DFT results

Crystal & Space group & Case & Method & Remark & Result \\
\hline
clean copper (111) surface & - & reaction [C6H12S]H* + RuO4 → [C6H12S]ORuO2(OH)* at a full inhibitor layer of hexanethiol (bound by HexSH → C6H13S* + ½ H2; 6.1 per nm²), 1.48 nm² cell & rev-vdW-DF2//r2SCAN+rVV10 & not checked against measurements; the top may be a constrained point on the way into the layer & transition-state energy referenced to the reactants at infinite separation 1.19 eV \\
H-transfer step from adsorbed CH$_3$CHCHCH$_2$ to the Ru(0001) surface, CH$_3$CHCHCH$_2$* → CH$_2$CHCHCH$_2$* + H* & - & - & r2SCAN+rVV10//rev-vdW-DF2 & the same calculation in rev-vdW-DF2 missed its lab check & activation energy (E$_a$) relative to the adsorbed reactant state 0.21 eV \\
amorphous indium gallium zinc oxide with an atomic ratio of In:Ga:Zn = 4:2:3 & - & O atom (bonded to 3 In; 3.61 Å from the defect) at interstitial H (charge -1; as H on metal; nearest metals In at 1.9 Å, In at 2.1 Å, In at 3.0 Å, Zn at 3.3 Å and Ga at 3.6 Å) & DFT-r2SCAN & such values missed their lab check; a learned potential made the glass; usually not the lowest form at this charge & ¹⁷O C_Q 5.79 MHz; η (EFG) 0.11 \\
amorphous indium gallium zinc oxide with an atomic ratio of In:Ga:Zn = 1:3:2 & - & Zn atom (neighbours O at 1.90, 1.94, 2.00 and 2.03 Å; nearest metal Ga at 2.87 Å; 4.66 Å from the defect) at an O vacancy (charge +1; the missing O was bonded to 3 Ga; nearest metals Ga at 1.7 Å, Ga at 1.8 Å, Ga at 1.9 Å, Zn at 3.5 Å and Zn at 3.5 Å) & HSE06 on r2SCAN geometries & not checked against measurements; a learned potential made the glass; the isotropic part lacks core polarization; this form is never the stable one in HSE06 & ⁶⁷Zn isotropic hyperfine parameter A$_{iso}$ 16.6 MHz; smallest-magnitude ⁶⁷Zn A-tensor principal component 15.7 MHz; principal ⁶⁷Zn HFCC (middle in magnitude) 16.1 MHz; principal ⁶⁷Zn hyperfine coupling constant of largest magnitude 18.0 MHz \\
wurtzite-phase ZnO(0001), hydroxylated at 5.6 bridging OH per nm², with a subsequently adsorbed load of 3.7 HF per nm² & - & reaction HF(g) → HF(surface, split or whole), 1.08 nm² cell & rev-vdW-DF2//r2SCAN+rVV10 & not checked against measurements; a rebuilt layer, which a real surface needn't reach; the polar slab has an unscreened field & mean reaction energy between zero coverage and this coverage -1.55 eV; mean differential reaction energy over the coverage step from 1.9 per nm² to this coverage -1.45 eV \\
aqueous conversion of [ZrF(OH)(H2O)6]²⁺ (dodecahedral, singlet) to [ZrF(OH)(H2O)4]²⁺ (octahedral, singlet) & - & balanced by liquid water & r2SCAN-D4/SMD//B3LYP-D4 with no outer waters & not checked against measurements & standard Gibbs energy change (ΔG°, 25 °C) 10.3 kJ mol⁻¹ \\
wurtzite BeO & P63mc & Ge on Be's site, neutral, 1e20 defects/cm³, 300 K, relaxation-time approximation & HSE06 (partly with r2SCAN force constants) + T-matrix and Boltzmann transport & the same calculation in r2SCAN missed its lab check & 50% accumulation frequency of the lattice thermal conductivity 11 THz; phonon mean free path (MFP) at which cumulative κ reaches 50% of the total 30 nm \\
Ga1 In1 O4 Zn1 & P2/m & F$_\text{i}$-H$_\text{i}$, with its cations ordered, net spin 1 μB at charge +1 and 0 μB at charge 0 & DD-r2SCAN & the same atoms are lower as another defect & configuration coordinate displacement ΔQ for the +1/0 transition 3.31 amu^½ Å; max. atomic displacement, +1/0 0.28 Å \\
F-terminated Si(100)-(2×1) (one F per dimer atom) & - & O atom (in C7H5CoO2; bonded to C, and to Si of the surface) of reacted CoCp(CO)2 (inserted into a surface Si-Si bond), coverage 0.85 per nm² & HSE06 ΔSCF on r2SCAN+rVV10 geometries & its lab check passed, but had no case like this; other products may be lower & O 1s XPS binding energy referred to the vacuum level of the surface before adsorption and calibrated to a single measured peak 538.04 eV \\
Hf1 O4 Zr1 & Pc & Cu$_\text{Hf}$ center, net spin 3 μB at charge +2 and 4 μB at charge +1, in a metastable form at charge +2 & DFT-HSE06 & the same atoms are lower as another defect; may be a broken-symmetry spin state; one charge is never the lowest (negative U); the spin is unsure; the host itself traps this carrier about as well & (+2/+1) level relative to the valence band maximum 0.37 eV; (+2/+1) level's depth below the conduction band minimum 5.25 eV \\
Si–Ge bond oxidation in Si(SiH$_3$)$_2$(OH)-GeH$_3$ (SiGe cluster model) by aqueous H$_2$O$_2$ & - & 3 further explicit waters, etchant at 1 mol/L, multistep oxidation & ωB97M-V/C-PCM//B3LYP-D4 & this method missed its lab check; in ωB97M-V/SMD it lies below a neighboring minimum, so is no barrier from that side & activation free energy ΔG‡ from the isolated reactants to TS1 at 25 °C (H transfer with formation of the Si-O bond) 72.2 kJ mol⁻¹ \\
gas-phase reaction SnMe2 → SnMe + Me & - & - & PBE0-D3(BJ) & spin-orbit coupling is treated only roughly & enthalpy of bond dissociation at 298 K 225.2 kJ mol⁻¹; reaction entropy at 298 K and 1 bar 134 J/(mol K) \\
a stack of amorphous HfO2 between W(110) electrodes with 6.2 more O per nm² & - & interface 1 & DFT-HSE06 & one small model of the interface; this method failed its lab check & barrier for electron emission from the metal Fermi level to the oxide conduction band edge 1.44 eV \\
adsorbed O atom (O_ad) on free-standing monolayer 1T-PtS$_2$ & - & - & rev-vdW-DF2 & such values missed their lab check & (0/-1) level relative to the valence band maximum 2.14 eV; (0/-1) level's depth below the conduction band minimum -0.38 eV; (0/-1) charge transition level relative to the vacuum level -4.42 eV \\
wurtzite GaN & P63mc & Mn migration by the interstitial mechanism, path: the lowest for long-range travel within one plane, charge +2 & DFT-r2SCAN & a rival form or path lies close; the supercell may bias an open shell's anisotropy; not checked against measurements & migration energy E$_m$ at ΔV/V$_0$ = -1.5% (hydrostatic) 1.530 eV; migration energy E$_m$ at ΔV/V$_0$ = +1.5% (hydrostatic) 1.365 eV; hopping barrier for (001) biaxial strain of -2% 1.284 eV; hopping barrier for (001) biaxial strain of +2% 1.550 eV; E$_m$ under [100] uniaxial stress at -1% strain (most favourable orientation) 1.415 eV; E$_m$ under [100] uniaxial stress at +1% strain (most favourable orientation) 1.465 eV \\
amorphous Al$_2$O$_3$ bearing 7.2 fluorine atoms per square nanometer & - & Cl atom (bonded to Ta, and to Al of the surface; Cl-Ta 2.72 Å, Cl-surface Al 2.31 Å) of intact adsorbed TaCl5, coverage 0.90 per nm² & HSE06 ΔSCF on r2SCAN+rVV10 geometries & its lab check passed, but had no case like this; one small patch, and a learned potential made the glass; the surface is metastable, as it has a lower form; a bond of the surface opens & Cl 2p3/2 XPS binding energy referred to the vacuum level of the surface before adsorption and calibrated to a single measured peak 205.35 eV \\
tetragonal P4mm BaTiO$_3$(001) ferroelectric capacitor with Ir(001) electrodes under short-circuit boundary conditions & - & 17 cation planes thick, ending in BaO, fcc Ir strained to fit the film, abrupt single-domain model & r2SCAN+rVV10 & not checked against measurements; carriers spilled into the film in r2SCAN+rVV10, so barriers and fields reflect a pinned band edge, not the interface & out-of-plane internal field E$_{int}$ in the film (positive if parallel to the polarization) 3.3 MV/cm \\
Rh substituting for one Si atom at a depth of 0.6 Å in Si-terminated C54 TiSi$_2$(111) & - & axes a < b < c, Rh relaxes off the site & rev-vdW-DF2 & this method missed its lab check on pure metals; the clean surface is partly reconstructed; metastable, as a structure with a displaced host atom lies lower & substitution energy of Rh for Si relative to bulk Rh and bulk Si 0.52 eV; energy change on moving the impurity to this site from an equivalent site 4.4 Å below the surface 0.00 eV \\
heavily beryllium-doped GaN (P63mc, 6.25% of the gallium replaced, 2.7×10²¹ dopant atoms/cm³) & - & periodic array of neutral dopants, at the undoped r2SCAN lattice, no spin-orbit coupling & HSE06 on r2SCAN geometries & not checked against measurements & Fermi velocity relative to that of the undoped band, corrected for supercell zone folding 1.05; unfolded spectral weight at the Fermi wave vector k$_F$ 76 %; relative Be weight in the band's Fermi-surface states 1.5 %; projection of the pristine host band onto the atom the dopant replaces, at the Fermi surface 1.5 % \\
O-transfer step from adsorbed HCOOH to the Mo(111) surface, HCOOH* → CHOH* + O* & - & - & RPBE//rev-vdW-DF2 & - & activation energy (E$_a$) relative to the adsorbed reactant state 0.68 eV; apparent activation energy relative to the gas-phase reactant -0.22 eV \\
gas-phase elimination of an atomic hydrogen anion from SiHCl$_3$⁻ to leave SiCl$_3$ & - & - & ωB97M-V//ωB97X-D3(BJ) & not checked against measurements & energy change on dissociation at 0 K 3.58 eV \\
c-BN & - & La$_\text{B}$ center, neutral & r2SCAN + T-matrix & not checked against measurements & resonance frequency for phonon scattering 4.6 THz \\
O-vacancy center near the dielectric/semiconductor interface of HfO$_2$/SiO$_2$/s-Si$_{0.75}$Ge$_{0.25}$(001) (strained to Si) & - & 2.2 Å into the amorphous SiO2 from interface 1, the upper (001) face of Si0.75Ge0.25 against SiO2, at a site bonded to 2 Si & DFT-r2SCAN & one site in one model; shallow levels aren't counted & stable charge state for E$_F$ from E$_V$ to E$_C$ in Si$_{0.75}$Ge$_{0.25}$ 0.00 e \\
orthorhombic (Pca2_1) Hf$_{0.5}$Zr$_{0.5}$O$_2$(111) ferroelectric capacitor with Ru(0001) electrodes at zero bias & - & 6 cation planes thick, ordered alloy, hcp Ru strained to fit the film, abrupt single-domain model, polarization counted from cubic fluorite, with Al in place of all the outermost cations and 1/2 O removed for each outermost cation at its top interface, polarized toward the top interface, planes counted from the interface that the polarization points away from & r2SCAN+rVV10 & not checked against measurements & layer-projected DOS at the Fermi energy, cation layer 1 0.083 per eV per cation; layer-projected DOS at the Fermi energy, cation layer 2 0.0049 per eV per cation; layer-projected DOS at the Fermi energy, cation layer 3 0.00026 per eV per cation; layer-projected DOS at the Fermi energy, cation layer 4 0.00033 per eV per cation; layer-projected DOS at the Fermi energy, cation layer 5 0.0096 per eV per cation; layer-projected DOS at the Fermi energy, cation layer 6 0.021 per eV per cation \\
a bilayer of MoSSe (Se-Mo-S from the bottom) on WSe2 in AbA CbC stacking & - & sites lettered from the bottom, anions in capitals, strained to a common lattice & RPA@PBEsol on r2SCAN+rVV10 geometries & not checked against measurements; sensitive to the layer spacing, which this method didn't relax & E − E(AbA BaB) 24.56 meV per unit cell \\
Rh growth on Rh(111) by thermal ALD with successive exposures to Rh(hexafluoroacetylacetonate)(CO)$_2$, O$_2$ and H$_2$ & - & doses: 10 Pa for 2 s then 100 Pa for 10 s then 100 Pa for 10 s, with 5 s purges, hfac: hexafluoroacetylacetonate & a mean-field microkinetic model on optB88-vdW//rev-vdW-DF2 (worse than guessing on published processes) & this model missed its lab check; depends on steps whose barriers are unknown; the model has no sink for the precursor's carbon, so any that stays limits growth; no growth of Rh; that may be false, as this functional puts deposition too far uphill; not yet steady & net Rh deposition per ALD cycle at 100 °C 0.14 atoms/nm² \\
wurtzite AlN with Sc on 8.33% of the cation sites & - & (0001) film at +1% biaxial strain, one quasi-random Al44Sc4N48 cell, single domain & DFT-PBEsol & not checked against measurements & piezoelectric charge constant d$_{33}$,f of a clamped film, perpendicular to the film plane 7.58 pm/V \\
Al1 Rh1 & Pm-3m & slip by [001] on (110), under 2% compressive biaxial strain in the plane & DFT-r2SCAN & not checked against measurements & unstable SFE with out-of-plane relaxation only 1561 mJ/m²; position of the unstable stacking fault as a fraction of the slip vector (normal relaxation only) 0.5; τ$_{max}$ (relaxed only along the normal) 16.97 GPa \\
Ge & - & V$_\text{Ge}$ center, at the measured lattice, charge -3, spin 1/2, about C1 symmetry, nucleus: Ge with 4 Ge at 2.46 to 2.52 Å, 5.63 Å from the atom with the most spin & DD-PBE0 on HSE06 geometries & probably depends on the cell's size; sensitive to the k-mesh & atomic spin population (Voronoi partitioning) 0.015 electrons \\
gaseous OsMe4 & - & name: tetramethylosmium & ωB97M-V//ωB97X-D3(BJ) & - & ΔE for cation relaxation from the neutral equilibrium structure -0.09 eV \\
one Ta atom on free-standing pristine monolayer h-BN & - & where it lands & r2SCAN+rVV10 & - & QTAIM charge of Ta 0.28 e; Hirshfeld spin moment of Ta 4.18 μB; net spin magnetization 5 μB; distance of closest approach between Ta and N atoms 2.29 Å; distance of closest approach between Ta and B atoms 2.70 Å \\
gas-phase reaction Sn(NEtMe)4 + NH3 → Sn(NH2)(NEtMe)3 + HNEtMe & - & - & transition-state theory on ωB97M-V//PBE0-D3(BJ) & not checked against measurements; the barrier from the reactants' complex may be much higher & base-10 logarithm of the per-molecule reaction rate in s⁻¹ at 200 °C and p(co-reactant) = 100 Pa -3.2; base-10 logarithm of the per-molecule reaction rate in s⁻¹ at 300 °C and p(co-reactant) = 100 Pa -2.3; base-10 logarithm of the per-molecule reaction rate in s⁻¹ at 400 °C and p(co-reactant) = 100 Pa -1.7 \\